Simulation summary

formula & symmetry & method & result \\
\hline
BeCaFP & P4/nmm & r2SCAN & effective mass of electrons 0.48 m_0 \\
C$_{12}$H$_{14}$N$_{2}$O$_{2}$ & P$\bar{1}$ & r2SCAN+rVV10 & effective mass of electrons 13.00 m_0 \\
Sc-Pd-Ga compound Sc$_{4}$PdGa & Cm & r2SCAN & average volume of scandium atoms by Bader partitioning 16.5 Å^3; average volume of palladium atoms by Bader partitioning 31.1 Å^3; average volume of gallium atoms by Bader partitioning 29.9 Å^3 \\
Sc-Ni-Pd-Al compound ScNiPdAl & F$\bar{4}$3m & r2SCAN & bulk modulus K 143 GPa \\